Computed values

Sn₃Pt₂S₈Se₂ (P3m1, #156), -1.5% strain applied along the [112̄0] axis by LDA (remark: doubtful: it relaxed to a cell whose proportions differ from the given one's by over 8%) -> volume 20.1 Å3/atom